DFT results

non-crystalline InGaZnO$_{4}$, O atom (neighbours Ga at 1.93 Å (which has 5 O), Ga at 2.09 Å (5 O), In at 2.14 Å (5 O); H at 1.77 Å; 1.78 Å from the defect) at an O vacancy holding one H (charge 0; as H on metal; the missing O was bonded to 1 In, 1 Ga and 1 Zn; nearest metals Ga at 1.6 Å, In at 1.8 Å, Ga at 2.6 Å, Ga at 3.5 Å and Ga at 3.6 Å) | LAK on r2SCAN geometries (remark: not checked against measurements; a learned potential made the glass; the structure isn't a minimum in HSE06; this form is never the stable one in HSE06) | ¹⁷O a$_{iso}$ -37.4 MHz | smallest-magnitude ¹⁷O A-tensor principal component -27.4 MHz | principal ¹⁷O hyperfine coupling constant of intermediate magnitude -27.8 MHz | ¹⁷O hyperfine principal value (largest in magnitude) -57.1 MHz